DFT results

1. KFr2SbBr6 in Fm-3m: HSE06 calculated lowest direct bandgap 3.60 eV, calculated fundamental gap including spin–orbit effects 3.47 eV, calculated minimum direct band gap with spin-orbit coupling 3.47 eV
2. TeSe2 in R-3m: GW (G₀W₀@HSE06) calculated lowest direct bandgap 0.98 eV, quasiparticle weight at the valence band maximum 0.75, CBM quasiparticle weight Z 0.78, calculated fundamental gap including spin–orbit effects 0.42 eV, calculated minimum direct band gap with spin-orbit coupling 0.86 eV